Sr2Sc2Se5 in Ima2
functional: DFT (r2SCAN)
mean atomic volume: 29.2 A^3/atom